Relaxed structures from a DFT study of Ge on Si's site at the perfect 60° dislocation in Si (Fd-3m)

They can include metastable forms and reference structures, such as a clean host or a free molecule. Learned potentials proposed many of the starting structures, and made any amorphous part.

The defect in the dipole's cell (GeSi575, charge +2), relaxed in r2SCAN:
576
Lattice="18.2425 -18.9558 -1.0481 21.6862 18.9558 0.6063 0 0 15.3992" pbc="T T T"
Si 23.822 -0.403 -0.175
Si 25.959 0.448 -0.18
Si 17.628 -2.762 -0.064
Si 19.818 -16.201 0.003
Si 22.104 -15.404 0.016
Si 20.05 -6.724 0.046
Si 22.262 -5.928 0.046
Si 15.475 -3.598 0.001
Si 22.101 -3.562 -0.033
Si 24.31 -2.742 -0.011
Si 15.471 -15.433 0.055
Si 15.632 -13.082 0.129
Si 22.273 -13.035 0.066
Si 17.839 -12.253 0.08
Si 24.548 -12.273 0.108
Si 17.89 -9.892 0.101
Si 24.595 -9.878 0.105
Si 20.102 -9.089 0.076
Si 13.5 -6.833 0.14
Si 26.843 -6.652 0.121
Si 15.644 -5.951 0.08
Si 29.094 -3.305 0.147
Si 11.3 -3.174 0.138
Si 13.54 -9.15 0.168
Si 26.851 -9.078 0.167
Si 29.096 -5.761 0.185
Si 11.34 -9.88 0.341
Si 31.537 -2.636 0.347
Si 10.893 -0.926 0.327
Si 32.227 -0.327 0.442
Si 9.129 -6.138 0.478
Si 38.793 -0.424 0.507
Si 34.5 0.395 0.511
Si 6.913 -6.781 0.606
Si 9.145 -3.855 0.591
Si 34.938 2.731 0.721
Si 4.993 -2.743 0.755
Si 30.79 3.845 0.889
Si 33.022 6.771 0.874
Si 5.435 -0.408 0.965
Si 7.709 0.312 1.035
Si 1.142 0.411 0.967
Si 30.806 6.129 1.004
Si 8.4 2.62 1.129
Si 28.596 9.871 1.14
Si 29.045 0.914 1.156
Si 28.638 3.162 1.347
Si 10.843 3.289 1.341
Si 10.842 5.742 1.296
Si 26.437 6.822 1.345
Si 13.088 9.055 1.317
Si 26.396 9.139 1.315
Si 17.676 5.911 1.44
Si 24.293 5.939 1.409
Si 13.095 6.631 1.363
Si 19.888 6.707 1.442
Si 19.834 9.072 1.407
Si 15.343 9.858 1.377
Si 22.045 9.878 1.383
Si 22.094 12.239 1.399
Si 15.389 12.254 1.371
Si 17.663 13.019 1.413
Si 24.3 13.069 1.351
Si 24.461 15.421 1.421
Si 15.623 2.724 1.499
Si 17.833 3.544 1.525
Si 24.462 3.587 1.491
Si 17.836 15.388 1.462
Si 20.119 16.188 1.473
Si 22.311 2.746 1.557
Si 13.977 -0.456 1.672
Si 20.539 -0.414 1.732
Si 16.117 0.387 1.664
Si 22.718 0.403 1.743
Si 27.185 -0.294 1.763
Si 18.749 -15.401 1.937
Si 18.754 -3.569 1.878
Si 25.544 -3.5 1.944
Si 14.377 -2.805 1.919
Si 20.94 -2.762 1.87
Si 16.512 -16.237 1.962
Si 18.927 -13.04 1.996
Si 21.167 -12.241 1.99
Si 21.221 -9.872 2.001
Si 16.796 -9.1 2.03
Si 23.459 -9.083 2.019
Si 16.739 -6.745 2.006
Si 23.422 -6.702 1.983
Si 18.925 -5.931 1.962
Si 25.656 -5.885 2.022
Si 12.362 -3.907 2.044
Si 27.785 -2.609 2.006
Si 14.572 -12.262 2.06
Si 14.611 -9.925 2.09
Si 27.975 -9.924 2.111
Si 30.229 -6.622 2.135
Si 12.437 -6.188 2.116
Si 32.518 -5.883 2.243
Si 10.236 -9.16 2.302
Si 32.638 -3.497 2.279
Si 34.986 -2.764 2.344
Si 31.168 0.709 2.264
Si 10.23 -6.861 2.366
Si 35.497 -0.432 2.434
Si 37.765 0.38 2.449
Si 8.128 -2.948 2.548
Si 5.864 -5.961 2.552
Si 5.942 -3.636 2.652
Si 33.948 3.615 2.661
Si 10.848 -0.894 2.773
Si 31.745 2.936 2.758
Si 34.052 5.945 2.772
Si 2.189 -0.396 2.894
Si 4.476 0.406 2.932
Si 8.57 -0.666 2.956
Si 4.952 2.743 2.99
Si 29.714 6.833 2.977
Si 29.696 9.134 3.039
Si 7.299 3.465 3.056
Si 7.42 5.855 3.09
Si 9.709 6.597 3.197
Si 11.963 9.9 3.221
Si 25.307 9.937 3.232
Si 12.15 2.623 3.322
Si 14.286 5.874 3.309
Si 27.548 6.052 3.252
Si 23.189 6.73 3.33
Si 16.481 9.069 3.313
Si 23.133 9.085 3.303
Si 18.719 9.857 3.331
Si 18.771 12.227 3.337
Si 25.344 12.263 3.264
Si 21.011 13.029 3.333
Si 25.561 2.797 3.433
Si 14.398 3.492 3.388
Si 27.649 3.728 3.378
Si 21.005 5.916 3.374
Si 16.521 6.689 3.351
Si 21.192 15.39 3.39
Si 23.435 16.221 3.371
Si 12.693 0.306 3.502
Si 18.994 2.746 3.472
Si 21.179 3.556 3.462
Si 17.222 -0.424 3.631
Si 19.387 0.398 3.628
Si 23.927 -0.392 3.689
Si 26.095 0.488 3.691
Si 15.485 -3.603 3.846
Si 22.109 -3.556 3.814
Si 17.634 -2.768 3.792
Si 24.327 -2.741 3.839
Si 19.817 -16.197 3.854
Si 15.457 -15.433 3.892
Si 22.1 -15.396 3.864
Si 22.271 -13.03 3.914
Si 17.838 -12.254 3.928
Si 17.89 -9.892 3.949
Si 20.103 -9.088 3.924
Si 20.053 -6.721 3.892
Si 15.643 -5.958 3.935
Si 22.266 -5.924 3.894
Si 11.221 -2.995 3.851
Si 15.627 -13.078 3.967
Si 24.545 -12.269 3.955
Si 24.594 -9.876 3.953
Si 13.543 -9.183 4.047
Si 26.85 -9.078 4.015
Si 13.513 -6.873 4.045
Si 26.84 -6.653 3.969
Si 29.091 -5.765 4.031
Si 29.08 -3.315 3.981
Si 11.336 -9.905 4.197
Si 31.505 -2.643 4.186
Si 32.057 -0.307 4.205
Si 9.138 -6.093 4.316
Si 34.4 0.407 4.322
Si 6.923 -6.754 4.448
Si 9.137 -3.797 4.416
Si 38.803 -0.429 4.362
Si 5.018 -2.745 4.622
Si 34.915 2.732 4.554
Si 33.012 6.744 4.731
Si 1.13 0.417 4.811
Si 30.797 3.786 4.764
Si 5.536 -0.421 4.855
Si 30.797 6.083 4.866
Si 7.88 0.291 4.973
Si 8.434 2.626 4.99
Si 28.598 9.895 4.984
Si 10.848 5.747 5.15
Si 26.424 6.861 5.14
Si 26.392 9.171 5.136
Si 10.858 3.297 5.199
Si 13.099 6.634 5.213
Si 13.089 9.059 5.166
Si 15.344 9.858 5.228
Si 22.046 9.878 5.234
Si 15.392 12.251 5.224
Si 24.307 13.065 5.212
Si 15.613 2.723 5.347
Si 28.716 2.983 5.335
Si 24.453 3.59 5.342
Si 17.673 5.907 5.291
Si 24.295 5.945 5.252
Si 19.886 6.705 5.295
Si 19.834 9.071 5.259
Si 22.096 12.24 5.251
Si 17.665 13.014 5.263
Si 17.836 15.381 5.31
Si 24.477 15.42 5.283
Si 20.117 16.185 5.321
Si 22.304 2.751 5.4
Si 17.83 3.538 5.375
Si 13.845 -0.502 5.496
Si 16.014 0.375 5.5
Si 20.551 -0.415 5.562
Si 22.717 0.407 5.557
Si 18.759 -3.572 5.73
Si 20.944 -2.763 5.717
Si 27.246 -0.321 5.684
Si 16.499 -16.233 5.805
Si 18.743 -15.404 5.786
Si 18.923 -13.042 5.846
Si 21.164 -12.243 5.842
Si 23.418 -6.707 5.834
Si 18.934 -5.932 5.813
Si 12.289 -3.738 5.807
Si 25.541 -3.51 5.797
Si 14.379 -2.81 5.757
Si 14.59 -12.275 5.915
Si 21.218 -9.874 5.852
Si 16.802 -9.097 5.881
Si 23.458 -9.088 5.87
Si 16.748 -6.742 5.857
Si 12.388 -6.062 5.932
Si 25.653 -5.893 5.874
Si 27.789 -2.64 5.857
Si 14.629 -9.949 5.95
Si 27.976 -9.919 5.96
Si 30.229 -6.616 5.984
Si 10.24 -9.142 6.142
Si 32.518 -5.873 6.089
Si 32.639 -3.482 6.121
Si 10.222 -6.841 6.205
Si 34.985 -2.758 6.185
Si 35.46 -0.42 6.244
Si 31.366 0.652 6.22
Si 37.746 0.384 6.28
Si 5.882 -5.956 6.408
Si 8.189 -2.947 6.422
Si 29.09 0.882 6.411
Si 5.986 -3.627 6.516
Si 33.992 3.624 6.524
Si 31.806 2.936 6.631
Si 34.069 5.95 6.627
Si 2.169 -0.392 6.724
Si 4.437 0.418 6.741
Si 4.951 2.749 6.831
Si 29.706 6.853 6.816
Si 8.771 -0.723 6.914
Si 7.299 3.479 6.896
Si 7.419 5.865 6.935
Si 29.699 9.151 6.878
Si 9.709 6.603 7.045
Si 27.576 3.896 7.142
Si 27.501 6.177 7.068
Si 11.964 9.904 7.07
Si 25.324 9.913 7.092
Si 25.362 12.25 7.119
Si 12.153 2.593 7.181
Si 14.395 3.482 7.241
Si 14.283 5.867 7.16
Si 21.014 5.914 7.225
Si 16.517 6.684 7.202
Si 23.199 6.731 7.181
Si 16.479 9.065 7.162
Si 23.14 9.086 7.154
Si 18.716 9.855 7.181
Si 18.769 12.223 7.188
Si 21.007 13.026 7.182
Si 21.186 15.387 7.236
Si 23.421 16.225 7.212
Si 18.997 2.745 7.322
Si 25.561 2.796 7.269
Si 21.185 3.553 7.314
Si 17.222 -0.42 7.447
Si 12.756 0.281 7.424
Si 23.821 -0.403 7.523
Si 19.4 0.397 7.459
Si 25.959 0.447 7.509
Si 17.628 -2.762 7.635
Si 19.818 -16.2 7.702
Si 22.104 -15.404 7.715
Si 20.051 -6.724 7.745
Si 22.263 -5.928 7.746
Si 15.475 -3.598 7.701
Si 22.102 -3.562 7.663
Si 24.31 -2.741 7.683
Si 15.471 -15.433 7.755
Si 15.633 -13.081 7.828
Si 22.273 -13.035 7.765
Si 17.839 -12.252 7.78
Si 24.548 -12.273 7.807
Si 17.891 -9.892 7.8
Si 24.596 -9.878 7.805
Si 20.103 -9.089 7.776
Si 13.5 -6.832 7.84
Si 26.844 -6.651 7.82
Si 15.644 -5.951 7.779
Si 29.094 -3.306 7.832
Si 11.3 -3.174 7.838
Si 13.54 -9.15 7.867
Si 26.852 -9.078 7.866
Si 29.097 -5.761 7.885
Si 11.34 -9.88 8.041
Si 31.537 -2.635 8.046
Si 10.894 -0.927 8.027
Si 32.227 -0.326 8.14
Si 9.129 -6.138 8.178
Si 38.794 -0.423 8.206
Si 34.5 0.396 8.211
Si 6.913 -6.781 8.306
Si 9.146 -3.855 8.291
Si 34.939 2.731 8.421
Si 4.994 -2.743 8.455
Si 30.791 3.846 8.588
Si 33.022 6.771 8.573
Si 5.435 -0.408 8.664
Si 7.709 0.312 8.735
Si 1.142 0.412 8.666
Si 30.806 6.129 8.703
Si 8.4 2.62 8.829
Si 28.596 9.87 8.84
Si 29.044 0.915 8.856
Si 28.639 3.163 9.047
Si 10.843 3.289 9.04
Si 10.842 5.741 8.995
Si 26.437 6.822 9.045
Si 13.088 9.055 9.013
Si 26.396 9.139 9.015
Si 17.676 5.91 9.139
Si 24.294 5.937 9.108
Si 13.095 6.63 9.06
Si 19.888 6.707 9.141
Si 19.835 9.072 9.107
Si 15.344 9.858 9.076
Si 22.045 9.878 9.082
Si 22.095 12.239 9.098
Si 15.39 12.253 9.07
Si 17.664 13.018 9.112
Si 24.301 13.069 9.05
Si 24.461 15.421 9.12
Si 15.624 2.724 9.199
Si 17.834 3.544 9.224
Si 24.464 3.584 9.19
Si 17.837 15.388 9.157
Si 20.12 16.188 9.17
Si 22.312 2.746 9.256
Si 13.977 -0.456 9.372
Si 20.539 -0.414 9.431
Si 16.118 0.387 9.364
Si 22.718 0.403 9.441
Si 27.176 -0.286 9.455
Si 18.75 -15.401 9.637
Si 18.755 -3.569 9.577
Si 25.536 -3.5 9.638
Si 14.377 -2.805 9.619
Si 20.942 -2.762 9.568
Si 16.513 -16.237 9.661
Si 18.927 -13.04 9.695
Si 21.167 -12.241 9.69
Si 21.221 -9.872 9.701
Si 16.797 -9.099 9.729
Si 23.46 -9.084 9.719
Si 16.74 -6.745 9.706
Si 23.422 -6.703 9.683
Si 18.926 -5.93 9.662
Si 25.656 -5.886 9.72
Si 12.362 -3.907 9.744
Si 27.765 -2.597 9.668
Si 14.572 -12.262 9.759
Si 14.612 -9.925 9.79
Si 27.975 -9.925 9.81
Si 30.231 -6.63 9.832
Si 12.437 -6.188 9.816
Si 32.519 -5.885 9.942
Si 10.236 -9.16 10.002
Si 32.649 -3.498 9.973
Si 34.993 -2.764 10.039
Si 31.168 0.709 9.963
Si 10.23 -6.861 10.066
Si 35.499 -0.431 10.132
Si 37.766 0.38 10.147
Si 8.128 -2.948 10.248
Si 5.864 -5.961 10.252
Si 5.942 -3.636 10.352
Si 33.948 3.615 10.36
Si 10.848 -0.894 10.473
Si 31.744 2.936 10.457
Si 34.052 5.944 10.471
Si 2.189 -0.396 10.593
Si 4.476 0.406 10.631
Si 8.57 -0.666 10.656
Si 4.952 2.743 10.689
Si 29.714 6.833 10.676
Si 29.696 9.134 10.738
Si 7.299 3.464 10.755
Si 7.42 5.855 10.79
Si 9.709 6.596 10.896
Si 11.965 9.895 10.918
Si 25.307 9.937 10.932
Si 12.15 2.623 11.021
Si 14.286 5.874 11.008
Si 27.548 6.052 10.952
Si 23.19 6.729 11.03
Si 16.481 9.069 11.012
Si 23.134 9.084 11.002
Si 18.719 9.857 11.03
Si 18.772 12.226 11.036
Si 25.344 12.263 10.963
Si 21.012 13.029 11.032
Si 25.561 2.797 11.133
Si 14.398 3.492 11.087
Si 27.649 3.728 11.078
Si 21.006 5.916 11.074
Si 16.521 6.688 11.05
Si 21.192 15.39 11.088
Si 23.434 16.221 11.07
Si 12.694 0.306 11.201
Si 18.994 2.746 11.172
Si 21.18 3.556 11.161
Si 17.222 -0.424 11.331
Si 19.388 0.398 11.328
Si 23.925 -0.391 11.389
Si 26.093 0.488 11.391
Si 15.486 -3.603 11.546
Si 22.11 -3.555 11.514
Si 17.636 -2.768 11.491
Si 24.327 -2.74 11.539
Si 19.816 -16.198 11.553
Si 15.459 -15.431 11.591
Si 22.099 -15.397 11.564
Si 22.27 -13.031 11.614
Si 17.838 -12.253 11.627
Si 17.891 -9.891 11.648
Si 20.103 -9.088 11.624
Si 20.053 -6.721 11.592
Si 15.643 -5.958 11.634
Si 22.267 -5.924 11.594
Si 11.221 -2.995 11.551
Si 15.628 -13.076 11.667
Si 24.544 -12.271 11.654
Si 24.592 -9.879 11.653
Si 13.544 -9.183 11.746
Si 26.848 -9.084 11.714
Si 13.513 -6.873 11.745
Si 26.836 -6.661 11.668
Si 29.089 -5.8 11.731
Ge 29.087 -3.307 11.679
Si 11.337 -9.904 11.896
Si 31.547 -2.633 11.886
Si 32.067 -0.298 11.904
Si 9.138 -6.093 12.015
Si 34.407 0.412 12.021
Si 6.923 -6.754 12.148
Si 9.137 -3.797 12.116
Si 38.803 -0.43 12.061
Si 5.017 -2.745 12.321
Si 34.918 2.736 12.254
Si 33.012 6.744 12.431
Si 1.13 0.416 12.511
Si 30.797 3.787 12.464
Si 5.535 -0.421 12.555
Si 30.797 6.084 12.565
Si 7.879 0.291 12.672
Si 8.433 2.626 12.69
Si 28.598 9.895 12.684
Si 10.848 5.746 12.849
Si 26.424 6.862 12.84
Si 26.392 9.172 12.836
Si 10.858 3.297 12.899
Si 13.099 6.633 12.913
Si 13.089 9.057 12.865
Si 15.345 9.857 12.928
Si 22.046 9.878 12.934
Si 15.393 12.25 12.923
Si 24.306 13.066 12.911
Si 15.612 2.723 13.047
Si 28.716 2.985 13.035
Si 24.453 3.59 13.044
Si 17.673 5.907 12.991
Si 24.295 5.945 12.952
Si 19.886 6.705 12.994
Si 19.834 9.071 12.958
Si 22.096 12.24 12.951
Si 17.666 13.014 12.963
Si 17.837 15.38 13.01
Si 24.476 15.42 12.983
Si 20.118 16.184 13.02
Si 22.304 2.751 13.1
Si 17.83 3.538 13.075
Si 13.845 -0.502 13.196
Si 16.014 0.375 13.2
Si 20.551 -0.414 13.262
Si 22.717 0.408 13.258
Si 18.759 -3.572 13.43
Si 20.945 -2.762 13.418
Si 27.239 -0.314 13.391
Si 16.499 -16.233 13.504
Si 18.742 -15.404 13.486
Si 18.923 -13.042 13.545
Si 21.164 -12.244 13.541
Si 23.418 -6.707 13.534
Si 18.933 -5.932 13.513
Si 12.289 -3.738 13.506
Si 25.534 -3.51 13.501
Si 14.379 -2.81 13.457
Si 14.59 -12.275 13.615
Si 14.629 -9.949 13.65
Si 21.218 -9.874 13.552
Si 16.802 -9.097 13.58
Si 23.457 -9.088 13.569
Si 16.748 -6.742 13.556
Si 12.388 -6.062 13.632
Si 25.653 -5.894 13.573
Si 27.768 -2.627 13.59
Si 27.975 -9.92 13.66
Si 30.231 -6.623 13.686
Si 10.24 -9.142 13.842
Si 32.518 -5.874 13.787
Si 32.648 -3.482 13.825
Si 10.222 -6.841 13.905
Si 34.991 -2.759 13.888
Si 35.46 -0.42 13.945
Si 31.367 0.653 13.921
Si 37.746 0.384 13.98
Si 5.881 -5.956 14.107
Si 8.189 -2.947 14.122
Si 29.089 0.883 14.109
Si 5.985 -3.627 14.216
Si 33.991 3.624 14.224
Si 31.805 2.936 14.331
Si 34.069 5.95 14.327
Si 2.168 -0.392 14.424
Si 4.437 0.418 14.441
Si 4.95 2.748 14.531
Si 29.706 6.853 14.516
Si 8.771 -0.722 14.613
Si 7.298 3.479 14.596
Si 7.419 5.865 14.635
Si 29.699 9.152 14.578
Si 9.709 6.603 14.745
Si 27.575 3.896 14.842
Si 27.5 6.178 14.768
Si 11.965 9.899 14.772
Si 25.324 9.913 14.792
Si 25.361 12.25 14.819
Si 12.153 2.593 14.88
Si 14.395 3.482 14.941
Si 14.283 5.867 14.861
Si 21.013 5.914 14.925
Si 16.517 6.684 14.902
Si 23.198 6.732 14.88
Si 16.479 9.065 14.862
Si 23.139 9.086 14.853
Si 18.716 9.855 14.881
Si 18.769 12.224 14.888
Si 21.007 13.026 14.882
Si 21.184 15.387 14.937
Si 23.42 16.225 14.913
Si 18.997 2.745 15.022
Si 25.56 2.797 14.973
Si 21.184 3.553 15.014
Si 17.221 -0.42 15.147
Si 12.755 0.281 15.123
Si 19.4 0.397 15.159
